At the DFT (PBEsol) level, TaV3Te2 (C2/m) shows a computed band gap of 0.00 eV.